First-principles data

monoclinic CoNi₃Si₈ (space group C2/m); DFT-PBEsol; electron-phonon resistivity at 300 K along the direction of highest conductivity: 10.31 μΩ·cm; ρ_max/ρ_min over crystal directions: 1.12; phonon-limited electrical resistivity at 77 K from the Ziman formula: 1.26 μΩ·cm; phonon-limited (1/ρ)(dρ/dT) at T = 300 K: 0.400 % per K; Drude transport lifetime τ_tr at T = 300 K: 22.0 fs; DFT-PBEsol intraband plasma frequency: 4.54 eV